Simulation summary

## CoSi2(001)/Si(001) interface, sevenfold-coordinated structure, with Y substituted for Co, 0.84 × 10¹⁴ atoms per square centimeter
r2SCAN meta-GGA results
remark: another sort of site lies lower; an idealized interface; this method failed its lab check
change in electron barrier height upon doping: -0.19 eV